## Sc3Ru2In3 (space group P31m, no. 157), neutral antisite ruthenium on the scandium sublattice, 24-atom simulation cell
HSE06 hybrid DFT results
DOS within ~0.4 eV of E_F: 0.535 states/eV per atom

## Sc5Si3 (space group P63/mcm), Ti substituting for Sc (8-fold site), 1 in 30
HISS results
DOS within ~0.4 eV of E_F: 0.410 states/eV per atom

## Ti3Cr2C2N3 (space group R-3m, no. 166)
DFT (PBEsol) results
DOS within ~0.4 eV of E_F: 0.571 states/eV per atom
spin polarization near E_F: 33.59 %
maximum local spin moment: 1.502 μ_B

## BaMg6Ag4 (space group P-6m2), neutral Ag-on-Mg antisite (12-fold site), 33-atom cell
N12 results
DOS within ~0.4 eV of E_F: 0.528 states/eV per atom

## Hf2ZrNbN4 (space group Pmm2, no. 25), neutral vacant nitrogen site (site 4 of 4), 32-atom simulation cell
DFT (PBEsol) results
DOS within ~0.4 eV of E_F: 0.354 states/eV per atom

## samarium orthoferrite (space group Pnma, no. 62)
DFT (PBEsol) results
DOS within ~0.4 eV of E_F: 1.685 states/eV per atom
spin polarization near E_F: 49.85 %
maximum local spin moment: 5.173 μ_B

## Rh4Zn3Sb (space group I4/mmm, no. 139), substitutional cadmium impurity at the antimony site, 1 in every 4 substituted
r²SCAN+rVV10 results
DOS within ~0.4 eV of E_F: 0.297 states/eV per atom

## copper thiochromite (space group Fd-3m, no. 227)
DFT (PBEsol) results
DOS within ~0.4 eV of E_F: 0.427 states/eV per atom
spin polarization near E_F: 80.36 %
maximum local spin moment: 2.628 μ_B

## hP12-tungsten diboride
HSE12s results
DOS within ~0.4 eV of E_F: 0.230 states/eV per atom

## PbNbO3 (space group Pm-3m, no. 221), neutral vacant niobium site, 40-atom simulation cell
OFR2 results
DOS within ~0.4 eV of E_F: 0.262 states/eV per atom

## TiCrN2 (space group P-3m1), Sn substituting for Cr (site 1 of 2), 1 in 12
HSE06 hybrid DFT results
remark: not the ground state
DOS within ~0.4 eV of E_F: 0.185 states/eV per atom
spin polarization near E_F: -18.14 %
total spin magnetic moment of the cell: 28.99 μ_B
maximum local spin moment: 2.664 μ_B

## HfCo5 (space group F-43m), Cu substituting for Co (16-fold site), 1 in 20
HSE06 hybrid DFT results
remark: doubtful: the cells may be in different spin or electronic states, so their differences needn't come from the stated change
DOS within ~0.4 eV of E_F: 0.331 states/eV per atom
spin polarization near E_F: 1.40 %
total spin magnetic moment of the cell: 29.8 μ_B
maximum local spin moment: 1.913 μ_B

## RhCu (space group P4/nmm, no. 129)
mBEEF results
DOS within ~0.4 eV of E_F: 0.896 states/eV per atom

## Mg3Ag4Al (space group R-3m), neutral Ag vacancy (14-fold site), 32-atom cell
DFT (PBEsol) results
DOS within ~0.4 eV of E_F: 0.284 states/eV per atom

## YTi2Co3 (space group P4/mmm, no. 123)
r2SCAN meta-GGA results
DOS within ~0.4 eV of E_F: 0.748 states/eV per atom

## Y2VIr3 (space group R-3m), neutral Ir vacancy, 24-atom cell
mBEEF results
DOS within ~0.4 eV of E_F: 0.600 states/eV per atom